First-principles data

Formula & Case & Functional & Remark & Log10 of the reaction probability per collision from the gas (300 °C, if the layer doesn't block it) \\
\hline
splitting of surface-bound HCOOH into surface-bound CHOH and O on the molybdenum (321) surface already carrying 2.4 cyclopentadienyl ligands per square nanometer & simulation cell of 1.67 nm² in the surface plane & harmonic transition-state theory on RPBE//rev-vdW-DF2 & the layer has a lower arrangement that the search missed; any barrier to entering the layer is left out & -3.1 \\
CH3CH(CH3)OH* → CH3C(CH3)OH* + H* on Rh(111) with 2.5 Me-amd per nm² & 1.57 nm² cell, Me-amd: N,N'-dimethylacetamidinate & harmonic transition-state theory on rev-vdW-DF2 & this method missed its lab check on clean surfaces' barriers; any barrier to entering the layer is left out; may be too fast, as any rise to the separated fragments isn't counted & -5.2 \\